Formula & System & Theory & Remark & Initial-state contribution to the defect-induced Hf 4f binding-energy shift of an atom 2.0 Å from the defect's center [eV] & Initial-state contribution to the defect-induced O 1s binding-energy shift of an atom 2.6 Å from the defect's center [eV] & Initial-state contribution to the defect-induced Ga 2p binding-energy shift of an atom 2.6 Å from the defect's center [eV] & Initial-state contribution to the defect-induced O 1s binding-energy shift ΔE$_{B}$ of an individual atom 2.8 Å from the defect center (algebraically lower of 2 distinct shifts at that distance) [eV] & Average initial-state O 1s BE shift due to the defect for the 2 atoms in the higher-valued of 2 groups 2.8 Å from its center [eV] & Initial-state contribution to the defect-induced Ga 2p binding-energy shift of an atom 2.8 Å from the defect's center [eV] \\
\hline
amorphous InGa$_{3}$Zn$_{2}$O$_{8}$ capped with amorphous HfO$_{2}$ & O vacancy with added F (charge +1; 1.1 Å into the amorphous InGa3Zn2O8 from the interface; nearest its centre are F at 0.0 Å, Hf at 2.0 Å and O at 2.6 Å) in a stack & PBEsol on HSE06 geometries & atoms' shifts narrowly missed their lab check; one small model of the interface; includes a wider rearrangement of the stack & -0.46 & 0.47 & 0.20 & -0.37 & 0.02 & 0.27 \\